Computed values

We ran r2SCAN meta-GGA on CaPdGe in P21/c (remark: without LO-TO splitting) and found that its top optical phonon is 248 cm-1.

When BaTl2Se2O8 in R-3m is calculated with DFT (PBEsol) (remark: without LO-TO splitting), the top optical phonon is 830 cm-1.

We ran DFT (PBEsol) on CuCo3Al2 in P4/mmm (remark: without LO-TO splitting) and found that its top optical phonon is 375 cm-1.

We ran PET-MAD-S 1.6 (machine-learned potential) on TaPd2Au in R-3m (remark: without LO-TO splitting) and found that its top optical phonon is 199 cm-1.

We ran DFT-LDA on RbKNaBi in P63mc (remark: without LO-TO splitting) and found that its top optical phonon is 147 cm-1.

When Hf4NbC4 in I4/m is calculated with PET-MAD-S 1.6 (machine-learned potential) (remark: without LO-TO splitting), the top optical phonon is 653 cm-1.

When Ru2PtNiAl4 in P4mm is calculated with HSE06 hybrid DFT (remark: without LO-TO splitting), the top optical phonon is 407 cm-1.

We ran SevenNet-0 (machine-learned potential) on Cu3POSe3 in Cm (remark: without LO-TO splitting) and found that its top optical phonon is 790 cm-1.

We ran SevenNet-0 (machine-learned potential) on Ac2HfN2Te2 in I4/mmm (remark: without LO-TO splitting) and found that its top optical phonon is 380 cm-1.

We ran SevenNet-l3i5 (machine-learned potential) on VNiSi in P63/mmc (remark: without LO-TO splitting) and found that its top optical phonon is 397 cm-1.

When Ti4AuAsO2 in P-6m2 is calculated with MACE-MPA-0 (machine-learned potential) (remark: doubtful: it relaxed to a cell whose proportions differ from the given one's by over 8%; without LO-TO splitting), the top optical phonon is 308 cm-1.

We ran DFT (PBEsol) on Ba2FePbO6 in Fm-3m (remark: not the ground state; without LO-TO splitting) and found that its top optical phonon is 555 cm-1.

We ran DFT-LDA on TaCrIrNi in Pmmm (remark: without LO-TO splitting) and found that its top optical phonon is 275 cm-1.

When Ti4PtGa in I422 is calculated with PET-OMAD-S (machine-learned potential) (remark: without LO-TO splitting), the top optical phonon is 305 cm-1.

When Ba2GeTe3 in P-3m1 is calculated with PET-OMat-S (machine-learned potential) (remark: without LO-TO splitting), the top optical phonon is 128 cm-1.

We ran MACE-MPA-0 (machine-learned potential) on K2MnBr4 in I4/mmm (remark: not the ground state; without LO-TO splitting) and found that its top optical phonon is 124 cm-1.

When Mo2P in I4/mcm is calculated with DFT (PBEsol) (remark: without LO-TO splitting), the top optical phonon is 401 cm-1.

When NaBaHgSb in F-43m is calculated with PET-OMat-S+D3(BJ) (machine-learned potential) (remark: without LO-TO splitting), the top optical phonon is 125 cm-1.

When Sr2Te3 in P-1 is calculated with DFT (PBEsol) (remark: without LO-TO splitting), the top optical phonon is 135 cm-1.

We ran DFT (PBEsol) on LiAgSn2Te2F2 in P-4m2 (remark: without LO-TO splitting) and found that its top optical phonon is 314 cm-1.

We ran r²SCAN+D3(BJ) on C6H9FO4 in P212121 (at 6 GPa) (remark: without LO-TO splitting) and found that its top optical phonon is 3353 cm-1.

We ran rVV10 on C38H22 in P2_1/c (under an applied pressure of 2 GPa) (remark: without LO-TO splitting) and found that its top optical phonon is 3167 cm-1.

When GdNiP2 in P4/nmm is calculated with PET-OMat-S (machine-learned potential) (remark: without LO-TO splitting), the top optical phonon is 333 cm-1.

When W5Se2 in I4/mmm is calculated with GFN1-xTB (tight binding) (remark: doubtful: it relaxed to a cell whose proportions differ from the given one's by over 8%; without LO-TO splitting), the top optical phonon is 186 cm-1.